Simulation summary

r2SCAN+rVV10 run on C20H30Cl2MnN8O4 (P-1) finished: electron occupation of the 3d subshell per manganese atom = 5.2, normalized first moment of the occupied Mn 3d projected density of states about the VBM = -2.13 eV, electron occupation of the 2p subshell per carbon atom = 2.7, normalized first moment of the occupied C 2p projected density of states about the VBM = -6.33 eV, electron occupation of the 2p subshell per oxygen atom = 4.5, normalized first moment of the occupied O 2p projected density of states about the VBM = -4.83 eV
r2SCAN+U run on Ag3MnO4 (C2/m) finished: electron occupation of the 4d subshell per silver atom = 9.7, silver 4d band centre (filled states only, Fermi level at zero) = -3.25 eV, electron occupation of the 3d subshell per manganese atom = 4.8, manganese 3d band centre (filled states only, Fermi level at zero) = -4.66 eV, electron occupation of the 2p subshell per oxygen atom = 5.0, oxygen 2p band centre (filled states only, Fermi level at zero) = -3.75 eV
r2SCAN+rVV10 run on Al2Te5 (#36) finished: electron occupation of the 3p subshell per aluminum atom = 1.8, electron occupation of the 5s subshell per tellurium atom = 1.8, normalized first moment of the occupied Te 5s projected density of states about the VBM = -10.88 eV, electron occupation of the 5p subshell per tellurium atom = 4.2, normalized first moment of the occupied Te 5p projected density of states about the VBM = -2.60 eV
DFT (r2SCAN) run on BaSn(AsO4)2 (#147) finished: electron occupation of the 5p subshell per barium atom = 6.0, normalized first moment of the occupied Ba 5p projected density of states about the VBM = -10.25 eV, electron occupation of the 5s subshell per tin atom = 0.6, normalized first moment of the occupied Sn 5s projected density of states about the VBM = -7.33 eV, electron occupation of the 5p subshell per tin atom = 0.9, normalized first moment of the occupied Sn 5p projected density of states about the VBM = -4.88 eV
r2SCAN+rVV10 run on Ba2ZnPN (#11) finished: electron occupation of the 2p subshell per nitrogen atom = 4.7, normalized first moment of the occupied N 2p projected density of states about the VBM = -1.30 eV
DFT (r2SCAN) run on Sc3SbPO (#11) finished: electron occupation of the 3d subshell per scandium atom = 1.7, scandium 3d band centre (filled states only, Fermi level at zero) = -3.30 eV, electron occupation of the 5s subshell per antimony atom = 1.6, antimony 5s band centre (filled states only, Fermi level at zero) = -9.81 eV, electron occupation of the 5p subshell per antimony atom = 4.1, antimony 5p band centre (filled states only, Fermi level at zero) = -2.82 eV
DFT (r2SCAN) run on Ni2AlSi (P63/mmc) finished: electron occupation of the 3d subshell per nickel atom = 8.9, nickel 3d band centre (filled states only, Fermi level at zero) = -2.60 eV, electron occupation of the 3p subshell per aluminum atom = 2.3, aluminum 3p band centre (filled states only, Fermi level at zero) = -4.44 eV, electron occupation of the 3p subshell per silicon atom = 2.9, silicon 3p band centre (filled states only, Fermi level at zero) = -4.93 eV
DFT (r2SCAN) run on RhIrCuSi (#216) finished: electron occupation of the 4d subshell per rhodium atom = 8.5, rhodium 4d band centre (filled states only, Fermi level at zero) = -3.11 eV, electron occupation of the 5d subshell per iridium atom = 8.2, iridium 5d band centre (filled states only, Fermi level at zero) = -3.43 eV, electron occupation of the 3d subshell per copper atom = 9.7, copper 3d band centre (filled states only, Fermi level at zero) = -2.74 eV
DFT (r2SCAN) run on Cu2Ag5Zn4 (#12) finished: electron occupation of the 3d subshell per copper atom = 9.8, copper 3d band centre (filled states only, Fermi level at zero) = -2.96 eV, electron occupation of the 4d subshell per silver atom = 9.9, silver 4d band centre (filled states only, Fermi level at zero) = -5.07 eV, electron occupation of the 3d subshell per zinc atom = 10, zinc 3d band centre (filled states only, Fermi level at zero) = -7.78 eV
r2SCAN+rVV10 run on Ba2FeS3 (#62) finished: electron occupation of the 5p subshell per barium atom = 6.0, normalized first moment of the occupied Ba 5p projected density of states about the VBM = -13.15 eV, electron occupation of the 3d subshell per iron atom = 6.4, normalized first moment of the occupied Fe 3d projected density of states about the VBM = -3.35 eV, electron occupation of the 3p subshell per sulfur atom = 5.3, normalized first moment of the occupied S 3p projected density of states about the VBM = -3.03 eV
r2SCAN+rVV10 run on Fr2Cl13 (#2) finished: electron occupation of the 3p subshell per chlorine atom = 5.1, chlorine 3p band centre (filled states only, Fermi level at zero) = -2.82 eV
r2SCAN+U run on TiGeVO6 (#102) finished: electron occupation of the 3d subshell per vanadium atom = 2.9, normalized first moment of the occupied V 3d projected density of states about the VBM = -2.99 eV, electron occupation of the 2p subshell per oxygen atom = 4.9, normalized first moment of the occupied O 2p projected density of states about the VBM = -3.29 eV
r2SCAN+rVV10 run on (H3O)2ZrF6 (#15) finished: electron occupation of the 4d subshell per zirconium atom = 1.5, normalized first moment of the occupied Zr 4d projected density of states about the VBM = -2.72 eV, electron occupation of the 2p subshell per oxygen atom = 5.0, normalized first moment of the occupied O 2p projected density of states about the VBM = -3.86 eV, electron occupation of the 1s subshell per hydrogen atom = 0.4, normalized first moment of the occupied H 1s projected density of states about the VBM = -6.34 eV
DFT (r2SCAN) run on La2MgZn3In4 (#115) finished: electron occupation of the 5s subshell per indium atom = 1.3, indium 5s band centre (filled states only, Fermi level at zero) = -5.77 eV, electron occupation of the 5p subshell per indium atom = 2.8, indium 5p band centre (filled states only, Fermi level at zero) = -2.36 eV
DFT (r2SCAN) run on Y5Cu4In (#123) finished: electron occupation of the 5p subshell per indium atom = 2.3, indium 5p band centre (filled states only, Fermi level at zero) = -2.12 eV
r2SCAN+rVV10 run on C13H10N4S (C2/c) finished: electron occupation of the 2p subshell per carbon atom = 2.7, normalized first moment of the occupied C 2p projected density of states about the VBM = -5.48 eV, electron occupation of the 1s subshell per hydrogen atom = 0.7, normalized first moment of the occupied H 1s projected density of states about the VBM = -6.48 eV, electron occupation of the 2p subshell per nitrogen atom = 2.7, normalized first moment of the occupied N 2p projected density of states about the VBM = -5.75 eV
DFT (r2SCAN) run on LuAsSe (#62) finished: electron occupation of the 4p subshell per selenium atom = 4.6, selenium 4p band centre (filled states only, Fermi level at zero) = -2.95 eV
DFT (r2SCAN) run on AgCdVO4 (#62) finished: electron occupation of the 4d subshell per silver atom = 9.9, normalized first moment of the occupied Ag 4d projected density of states about the VBM = -1.56 eV, electron occupation of the 4d subshell per cadmium atom = 9.9, normalized first moment of the occupied Cd 4d projected density of states about the VBM = -6.92 eV, electron occupation of the 3d subshell per vanadium atom = 3.0, normalized first moment of the occupied V 3d projected density of states about the VBM = -3.86 eV
DFT (r2SCAN) run on Y4ZrRh5 (#123) finished: electron occupation of the 4d subshell per yttrium atom = 2.0, yttrium 4d band centre (filled states only, Fermi level at zero) = -2.60 eV, electron occupation of the 4d subshell per zirconium atom = 2.8, zirconium 4d band centre (filled states only, Fermi level at zero) = -3.11 eV, electron occupation of the 4d subshell per rhodium atom = 8.4, rhodium 4d band centre (filled states only, Fermi level at zero) = -2.66 eV
DFT (r2SCAN) run on ScRh4ZnGa2 (#123) finished: electron occupation of the 4s subshell per gallium atom = 1.2, gallium 4s band centre (filled states only, Fermi level at zero) = -7.38 eV, electron occupation of the 4p subshell per gallium atom = 2.3, gallium 4p band centre (filled states only, Fermi level at zero) = -3.76 eV
DFT (r2SCAN) run on MoNi2Au (#123) finished: electron occupation of the 4d subshell per molybdenum atom = 5.3, molybdenum 4d band centre (filled states only, Fermi level at zero) = -2.95 eV, electron occupation of the 3d subshell per nickel atom = 8.8, nickel 3d band centre (filled states only, Fermi level at zero) = -1.82 eV, electron occupation of the 5d subshell per gold atom = 9.7, gold 5d band centre (filled states only, Fermi level at zero) = -4.86 eV
DFT (r2SCAN) run on Cu5Se2S2 (#8) finished: electron occupation of the 3d subshell per copper atom = 9.6, copper 3d band centre (filled states only, Fermi level at zero) = -2.61 eV, electron occupation of the 4p subshell per selenium atom = 4.8, selenium 4p band centre (filled states only, Fermi level at zero) = -3.44 eV, electron occupation of the 3p subshell per sulfur atom = 4.9, sulfur 3p band centre (filled states only, Fermi level at zero) = -4.00 eV
DFT (r2SCAN) run on Yb6Cl13 (#15) finished: electron occupation of the 5d subshell per ytterbium atom = 0.9, ytterbium 5d band centre (filled states only, Fermi level at zero) = -5.77 eV, electron occupation of the 4f subshell per ytterbium atom = 13.8, ytterbium 4f band centre (filled states only, Fermi level at zero) = -0.37 eV, electron occupation of the 3p subshell per chlorine atom = 5.4, chlorine 3p band centre (filled states only, Fermi level at zero) = -5.33 eV
DFT (r2SCAN) run on ScIr2Ga (P4/mmm) finished: electron occupation of the 3d subshell per scandium atom = 1.9, scandium 3d band centre (filled states only, Fermi level at zero) = -3.33 eV, electron occupation of the 5d subshell per iridium atom = 8.1, iridium 5d band centre (filled states only, Fermi level at zero) = -3.02 eV, electron occupation of the 4s subshell per gallium atom = 1.1, gallium 4s band centre (filled states only, Fermi level at zero) = -7.99 eV
r2SCAN+rVV10 run on C14H28Al4B2Br14N4 (#2) finished: electron occupation of the 2p subshell per boron atom = 2.2, normalized first moment of the occupied B 2p projected density of states about the VBM = -4.87 eV, electron occupation of the 2p subshell per carbon atom = 2.9, normalized first moment of the occupied C 2p projected density of states about the VBM = -4.98 eV, electron occupation of the 4p subshell per bromine atom = 5.4, normalized first moment of the occupied Br 4p projected density of states about the VBM = -1.86 eV
DFT (r2SCAN) run on CeHg4Pb (#191) finished: electron occupation of the 6s subshell per lead atom = 1.8, lead 6s band centre (filled states only, Fermi level at zero) = -8.59 eV, electron occupation of the 6p subshell per lead atom = 3.0, lead 6p band centre (filled states only, Fermi level at zero) = -2.41 eV
r2SCAN+rVV10 run on Cs3ScU2Se6 (#12) finished: electron occupation of the 5p subshell per cesium atom = 6.0, cesium 5p band centre (filled states only, Fermi level at zero) = -10.24 eV, electron occupation of the 3d subshell per scandium atom = 1.6, electron occupation of the 6d subshell per uranium atom = 2.0, electron occupation of the 5f subshell per uranium atom = 3.1, uranium 5f band centre (filled states only, Fermi level at zero) = -0.44 eV
DFT (r2SCAN) run on Ca2LaVN4 (#31) finished: electron occupation of the 2p subshell per nitrogen atom = 4.3, normalized first moment of the occupied N 2p projected density of states about the VBM = -1.77 eV
r2SCAN+rVV10 run on La2YMgO (P4/mmm) finished: electron occupation of the 2p subshell per oxygen atom = 4.8, oxygen 2p band centre (filled states only, Fermi level at zero) = -5.45 eV
DFT (r2SCAN) run on PbPaVO5 (#15) finished: electron occupation of the 6s subshell per lead atom = 1.9, normalized first moment of the occupied Pb 6s projected density of states about the VBM = -8.13 eV, electron occupation of the 6p subshell per lead atom = 0.8, normalized first moment of the occupied Pb 6p projected density of states about the VBM = -5.54 eV, electron occupation of the 6d subshell per protactinium atom = 1.6, normalized first moment of the occupied Pa 6d projected density of states about the VBM = -5.90 eV
DFT (r2SCAN) run on CuNiTe3 (#36) finished: electron occupation of the 3d subshell per copper atom = 9.7, copper 3d band centre (filled states only, Fermi level at zero) = -3.10 eV, electron occupation of the 3d subshell per nickel atom = 8.8, nickel 3d band centre (filled states only, Fermi level at zero) = -2.48 eV, electron occupation of the 5s subshell per tellurium atom = 1.9, tellurium 5s band centre (filled states only, Fermi level at zero) = -11.94 eV
DFT (r2SCAN) run on La3CrAl3Ge2 (#189) finished: electron occupation of the 3p subshell per aluminum atom = 2.0, aluminum 3p band centre (filled states only, Fermi level at zero) = -2.69 eV, electron occupation of the 4s subshell per germanium atom = 1.3, germanium 4s band centre (filled states only, Fermi level at zero) = -8.43 eV, electron occupation of the 4p subshell per germanium atom = 2.9, germanium 4p band centre (filled states only, Fermi level at zero) = -2.27 eV